compound & symmetry & case & functional & smallest-magnitude principal value of the ¹⁷O hyperfine tensor [MHz] & ¹⁷O A-tensor eigenvalue of intermediate magnitude [MHz] & ¹⁷O principal hyperfine coupling constant (largest in magnitude) [MHz] & core spin-polarisation contribution to A$_{iso}$(¹⁷O) [MHz] \\
\hline
indium gallium zinc oxide & P2/m & lithium-fluorine pair ($\mathrm{Li_{Zn}}$–$\mathrm{F_{O}}$), Ga and Zn ordered in rows, charge +2, spin 1, on the O site with 3 In and 1 Zn at a mean 2.12 Å, about C1 symmetry, nucleus: O with 1 Ga at 1.91 Å, 1 Li at 1.96 Å and 1 Zn at 2.03 Å, with the most spin, mean of 2 alike & HSE06 hybrid DFT & 36.8 & 37.6 & -151 & 53.8 \\